We ran DFT (r2SCAN) on orthorhombic SiGe [Ama2] (+0.8% uniaxial strain along [100]) and found that its strain energy Es is 0.616 meV per atom and its σ (uniaxial, tension positive) is 1.244 GPa.